## fcc Al Σ3(112)[1-10] symmetrical tilt grain boundary with F solute, one solute atom per 0.78 nm²
RPBE results
remark: the same calculation in r2SCAN missed its lab check
segregation energy from its most stable form, off the lattice sites beside an empty Al site, in bulk Al (negative if bound) (most stable site): -0.47 eV

## zinc blende GaAs in F-43m, substitutional Li on the Ga site (Li_Ga), charge -2, Td symmetry, local vibrational mode: the only one, 3-fold degenerate
HSE06 at r²SCAN's lattice results
vibrational wavenumber in the harmonic approximation using a cell with 64 sites and a single k point: 454 cm^-1

## α-quartz SiO2(0001) with 9.7 geminal silanols per nm², band of the Si-O stretch of OH bonded to Si (the lower in wavenumber of 2 such; one mode per cell), 1.4 nm² cell
DFT-PBEsol results
remark: such values missed their lab check in r2SCAN+rVV10; less sure, as it couples to atoms that were held
harmonic frequency ω: 876 cm^-1

## Al(CH3)2/Mo(111)
rev-vdW-DF2 results
longest intra-adsorbate Al-C bond length: 2.18 Å